O vacancy complexed with added fluorine near the interface of a GeO2 film with its Ge(001) substrate, in the amorphous GeO2, 0.4 Å away from interface 1 by TASK (remark: one site in one model; the same calculation in HSE06 missed its lab check) → thermodynamic transition level ε(+1/-1) relative to the Ge valence band maximum 0.55 eV